cubic MgBe3Te4 (#215) / HSE (remark: doubtful: it includes the strain energy of another functional's geometry) / energy of mixing from BeTe and MgTe in the F-43m structure: 70.26 meV/atom